Calculated properties

MACE-MPA-0+D3(BJ) (machine-learned potential) predicts that HfZr3O8 (P1) (+3% uniaxial strain along [001]) has an energy relative to the unstrained cell of 6.714 meV/atom and a uniaxial stress, positive in tension of 6.441 GPa. SevenNet-l3i5 (machine-learned potential) predicts that Sr2HfRuO6 (I4/m) (+2.4% uniaxial strain along [110], other dimensions held) has an energy relative to the unstrained cell of 6.424 meV/atom and a uniaxial stress, positive in tension of 6.312 GPa. PET-OMAD-S (machine-learned potential) gives Hf2Rh3Zn3 (P4mm) (+1.5% biaxial strain in the (001) plane) an energy relative to the unstrained cell of 4.312 meV/atom and a mean in-plane stress, positive in tension of 3.018 GPa. r2SCAN+D3(BJ) predicts that BiSb3Se3Te3 (R3m) (-2.25% biaxial strain in the (001) plane, other dimensions held) has an energy relative to the unstrained cell of 10.74 meV/atom and a mean in-plane stress, positive in tension of -2.627 GPa. DFT-LDA predicts that a two-dimensional crystal of NbWTe4 (+3% uniaxial strain along a shortest lattice vector, other dimensions held) (remark: doubtful) has an energy relative to the unstrained cell of 7.489 meV/atom. SevenNet-l3i5 (machine-learned potential) gives Hf4SO7 (P1) (-1% uniaxial strain along [010]) an energy relative to the unstrained cell of 0.645 meV/atom and a uniaxial stress, positive in tension of -1.667 GPa. r²SCAN predicts that a two-dimensional crystal of tantalum iridium telluride (+1% biaxial strain in its plane) has an energy relative to the unstrained cell of 2.297 meV/atom and a mean in-plane stress, positive in tension of 0.938 N/m. GGA-PBE gives Ti3Ta3Ru4Cu2 (P-3m1) (-2.4% biaxial strain in the (0001) plane) an energy relative to the unstrained cell of 18.40 meV/atom and a mean in-plane stress, positive in tension of -8.428 GPa. PET-OMat-S (machine-learned potential) predicts that a two-dimensional crystal of ordered PtS0.5Te0.5 (-0.5% uniaxial strain along a shortest lattice vector) has an energy relative to the unstrained cell of 0.065 meV/atom and a uniaxial stress, positive in tension of -0.207 N/m. GFN1-xTB (tight binding) predicts that Pb7SSe3Te3 (Cm) (+3% shear strain between [100] and [010]) (remark: doubtful: the cells may differ in a second way, such as a distortion that only some of them made, so their differences needn't come from the stated change) has an energy relative to the unstrained cell of -10.30 meV/atom and a shear stress of 0.170 GPa. PET-OMat-S+D3(BJ) (machine-learned potential) predicts that Ir2Pb2O7 (Fd-3m) (+1% biaxial strain in the (111) plane) has an energy relative to the unstrained cell of 2.570 meV/atom and a mean in-plane stress, positive in tension of 3.235 GPa. PET-OMat-S (machine-learned potential) gives Hf2Zr2NbC3N2 (Imm2) (-3% biaxial strain in the (100) plane) an energy relative to the unstrained cell of 37.95 meV/atom and a mean in-plane stress, positive in tension of -17.32 GPa. GGA-PBEsol gives AlBN2 (P3m1) (-1.2% uniaxial strain along [0001]) an energy relative to the unstrained cell of 2.239 meV/atom and a uniaxial stress, positive in tension of -7.175 GPa. SevenNet-l3i5 (machine-learned potential) gives a two-dimensional crystal of Sb2STe2 (+0.75% biaxial strain in its plane) an energy relative to the unstrained cell of 0.638 meV/atom and a mean in-plane stress, positive in tension of 0.452 N/m. Stillinger-Weber (force field) gives wurtzite zinc sulphide (-2% uniaxial strain along [11-20]) an energy relative to the unstrained cell of 1.909 meV/atom and a uniaxial stress, positive in tension of -1.629 GPa. GGA-PBE predicts that ordered Sn0.25Si0.75 (P-4m2) (+5.4% shear strain between [100] and [001]) has an energy relative to the unstrained cell of 12.20 meV/atom and a shear stress of 3.027 GPa. r²SCAN predicts that BaSr2Ti3O9 (P4/mmm) (-1.6% biaxial strain in the (001) plane) has an energy relative to the unstrained cell of 8.159 meV/atom and a mean in-plane stress, positive in tension of -6.602 GPa. rigid-ion Morse (force field) predicts that ordered Sn0.5Si0.5O2 (Pmn2_1) (+2.4% biaxial strain in the (001) plane) has an energy relative to the unstrained cell of 13.74 meV/atom and a mean in-plane stress, positive in tension of 8.776 GPa. optB88-vdW gives CrSi2-type tantalum digermanide (+3% uniaxial strain along [0001]) (remark: doubtful) an energy relative to the unstrained cell of 14.90 meV/atom. SevenNet-0 (machine-learned potential) gives Li2HfWO6 (R3) (+3.6% uniaxial strain along [0001], other dimensions held) an energy relative to the unstrained cell of 9.550 meV/atom and a uniaxial stress, positive in tension of 7.556 GPa. GGA-PBE predicts that Al4P2AsSb (P-42m) (-1.2% uniaxial strain along [110]) has an energy relative to the unstrained cell of 1.166 meV/atom and a uniaxial stress, positive in tension of -1.292 GPa. GGA-PBEsol gives a sheet of AlCl3 (+3% biaxial strain in its plane) an energy relative to the unstrained cell of 11.04 meV/atom and a mean in-plane stress, positive in tension of 1.454 N/m. vdW-DF-cx gives CsRbFCl (P4mm) (+1% uniaxial strain along [110]) an energy relative to the unstrained cell of 0.406 meV/atom and a uniaxial stress, positive in tension of 0.378 GPa. GGA-PBEsol predicts that LiAgSe (P2_1) (+1% biaxial strain in the (001) plane) has an energy relative to the unstrained cell of 0.627 meV/atom and a mean in-plane stress, positive in tension of 0.615 GPa.